[DFT (PBE)] Mg6TeSeO12 (R-3) (remark: doubtful: it includes the strain energy of another functional's geometry): ΔH_mix relative to Mg3TeO6 (R-3) and Mg3SeO6 (R-3) = 10.62 meV per atom